DFT results

PBEsol ΔSCF on r2SCAN+rVV10 geometries run on bare cubic TaN(100), distorted, surface Ta atom (bonded to 5 N, and to Si of the adsorbate; 0.6 Å below the adsorbate-free surface's top heavy atom) beside reacted SiH2I2 (split into H2ISi (on Ta) and I (on Ta)), coverage 0.65 per nm² (remark: its lab check passed, but had no case like this; the thin slab distorts; the surface is metastable, as it has a lower form; the slab is probably too thin, so it may be 0.4 eV off; its calibration, in a metal, may not carry over; other products may be lower) finished: Ta 4f7/2 XPS peak position on a Fermi-referenced binding-energy scale calibrated with one measured line = 23.56 eV